First-principles data

| crystal | symmetry | theory | remark | ΔE$_{f}$ [eV per atom] |
|---|---|---|---|---|
| In$_{5}$ScN$_{6}$ | P3m1 | r2SCAN meta-GGA | - | -0.40 |
| Al$_{2}$AgZr | P4/mmm | RPA@r2SCAN | - | -0.38 |
| Pb$_{2}$CGe | P6$_{3}$mc | PET-MAD-S 1.6 (machine-learned potential) | - | 0.98 |
| SnZnAg$_{2}$S$_{3}$Se | Cm | GGA-PBEsol | - | -0.36 |
| AlSc$_{2}$GaN$_{4}$ | Cm | rVV10 | doubtful: it includes the strain energy of another functional's geometry | -1.25 |
| InSnI3 | C2/m | DFT-LDA | doubtful: it includes the strain energy of another functional's geometry | -0.70 |
| HfPtPd2 | P4/mmm | mBEEF | - | -1.06 |
| LaAuS2 | C2/m | r2SCAN+D4 | doubtful: it includes the strain energy of another functional's geometry | -1.58 |
| Al$_{4}$Cu$_{2}$NiPt | Pmmm | GGA-PBEsol | - | -0.52 |
| La3BiO3 | C2/m | r2SCAN+D3(BJ)-ATM | - | -3.06 |
| Cd$_{5}$PbTe$_{6}$ | R3 | r2SCAN meta-GGA | - | -0.50 |
| Rb5KSOTe | P4mm, No. 99 | SevenNet-l3i5 (machine-learned potential) | - | -0.96 |
| NbTaTiC$_{3}$ | P$\bar{3}$m1 | HSE06 hybrid DFT | - | -0.85 |
| Ge3S4Se2 | P3m1 | DFT-LDA | doubtful: it includes the strain energy of another functional's geometry | -0.28 |
| Be2HgZnSe4 | P3m1 | r2SCAN meta-GGA | - | -0.65 |
| CuBa$_{2}$ | P$\bar{3}$m1 | HSE06 hybrid DFT | - | 0.03 |